shorted metal-ferroelectric-metal structure of Pca2_1 Hf0.5Zr0.5O2(001) with Pd(110) as top and bottom electrodes, 8 cation planes thick, ordered alloy, fcc Pd strained to fit the film, abrupt single-domain model, polarization counted from cubic fluorite, planes counted from the interface that the polarization points away from by r2SCAN+rVV10 (remark: not checked against measurements; an electrode reconstructed) -> layer-projected DOS at the Fermi energy, cation layer 7 0.0037 per eV per cation, layer-projected DOS at the Fermi energy, cation layer 8 0.044 per eV per cation
MFM capacitor at V = 0 (film: Pca21 Hf0.5Zr0.5O2 (001), both electrodes: HfN (111) with Hf termination), 8 cation planes thick, ordered alloy, rock-salt HfN strained to fit the film, abrupt single-domain model, polarization counted from cubic fluorite, polarized from bottom to top, with one O moved from the film's outermost layer into the electrode at the bottom interface, one per 79 Å², neutral cell, planes counted from the interface that the polarization points away from by r2SCAN+rVV10 (remark: not checked against measurements; the electrode is strained by up to 5.3%; the film became distorted at an interface) -> layer-projected DOS at the Fermi energy, cation layer 7 0.065 per eV per cation, layer-projected DOS at the Fermi energy, cation layer 8 0.40 per eV per cation
polar Pca2_1 ZrO2(001) slab between two CoAl(110) electrodes held at the same potential, 8 cation planes thick, CsCl-type CoAl strained to fit the film, abrupt single-domain model, polarization counted from cubic fluorite, polarized from bottom to top, with one O moved from the film's outermost layer into the electrode at the top interface, one per 80 Å², neutral cell, planes counted from the interface that the polarization points away from by r2SCAN+rVV10 (remark: not checked against measurements; the electrode is strained by up to 6.5%) -> layer-projected DOS at the Fermi energy, cation layer 7 0.0050 per eV per cation, layer-projected DOS at the Fermi energy, cation layer 8 0.070 per eV per cation
short-circuited TiN(111)/wz-Al0.67Sc0.33N(0001)/TiN(111) heterostructure with each electrode terminated by its Ti plane, 8 cation planes thick, ordered alloy with zigzag chains of the rarer cation, rock-salt TiN strained to fit the film, abrupt single-domain model, with Ta in place of the metal of the electrode's first plane at its top interface, polarized away from the top interface, planes counted from the interface that the polarization points away from by r2SCAN+rVV10 (remark: not checked against measurements; the electrode is strained by up to 5.6%; an electrode reconstructed) -> layer-projected DOS at the Fermi energy, cation layer 7 0.011 per eV per cation, layer-projected DOS at the Fermi energy, cation layer 8 0.045 per eV per cation
short-circuited RuAl(110)/wurtzite AlN(0001)/RuAl(110) capacitor, 8 cation planes thick, CsCl-type RuAl strained to fit the film, abrupt single-domain model, polarized from bottom to top, with one N vacancy in the outermost layer at the top interface, one per 83 Å², neutral cell, planes counted from the interface that the polarization points away from by r2SCAN+rVV10 (remark: not checked against measurements; the electrode is strained by up to 6.2%; an electrode reconstructed) -> layer-projected DOS at the Fermi energy, cation layer 7 0.0042 per eV per cation, layer-projected DOS at the Fermi energy, cation layer 8 0.021 per eV per cation